First-principles data

As2Be2LiNa (space group P-3m1), (11-20) facet, 9.5 Å slab | TPSS | electron affinity χ 3.15 eV
Cd2HgTe3 (space group Imm2), (010) facet, 13.8 Å slab | optB86b-vdW | electron affinity χ 4.45 eV
Cl4Cs2O2Os (space group I4/mmm), (100) facet, 3.6 Å slab | DFT-PBEsol | electron affinity χ 3.94 eV
Br3InMg (space group Pnma), (010) facet, 7.8 Å slab | DFT (r2SCAN) | electron affinity χ 2.88 eV